We ran r2SCAN+rVV10 on the band of the Si-O stretch of OH bonded to Si (mixed with the motion of the slab's own bonds; the higher in wavenumber of 2 such; 2 modes per cell) at the reacting site after the step O-H* + SiMe2(NMe2)2 → O-SiMe(NMe2)2* + CH4 on a-SiO2 surface at a coverage of 4.1 OH/nm² (computational cell 1.5 nm² in area) (remark: such values missed their lab check in r2SCAN+rVV10; one small patch, and a learned potential made the glass; the product may have lower forms) and found that its minimum harmonic wavenumber among the band's modes is 982 cm⁻¹ and its harmonic wavenumber of the highest mode in the band is 1005 cm⁻¹.

We ran r2SCAN+rVV10 on the band of the antisymmetric Ge-H stretch of GeH3 bonded to Si (2 modes per cell) at the reacting site after the step GeH4(g) → GeH3* + H* (at the two atoms of one dimer (bare Si and bare Si)) on pristine Si(001)(2×1) (computational cell 2.4 nm² in area) (remark: the product may have lower forms) and found that its minimum harmonic wavenumber among the band's modes is 2135 cm⁻¹, its harmonic wavenumber of the highest mode in the band is 2150 cm⁻¹, its vibrational wavenumber (harmonic, probing field normal to the surface) is 2150 cm⁻¹ and its harmonic wavenumber for an electric field parallel to the surface is 2138 cm⁻¹.

When the band of the C-H stretch of CH bonded to two C and Hf (5 modes per cell) at the reacting site after the step N-H* + HfCp(NMe2)3 → N-Hf(C5H5)(NMe2)2* + HNMe2 on NH2/NH-terminated β-Si3N4(0001) (6.0 NH2 nm⁻², 6.0 NH nm⁻²) (computational cell 1.5 nm² in area) is calculated with r2SCAN+rVV10 (remark: such values missed their lab check in r2SCAN+rVV10; the product may have lower forms), the minimum harmonic wavenumber among the band's modes is 3193 cm⁻¹ and the harmonic wavenumber of the highest mode in the band is 3247 cm⁻¹.

We ran r2SCAN+rVV10 on the band of the rock of CH3 bonded to Si (mixed with the antisymmetric Si-C stretch of CH3 bonded to Si; the 3rd highest in wavenumber of 3 such; 2 modes per cell) at the reacting site after the step SiMe3(NMe2) → SiMe3* + NMe2* on (0001)-oriented α-Al2O3 with a bare surface (computational cell 1.4 nm² in area) (remark: such values missed their lab check in r2SCAN+rVV10; the product may have lower forms) and found that its minimum harmonic wavenumber among the band's modes is 702 cm⁻¹ and its harmonic wavenumber of the highest mode in the band is 730 cm⁻¹.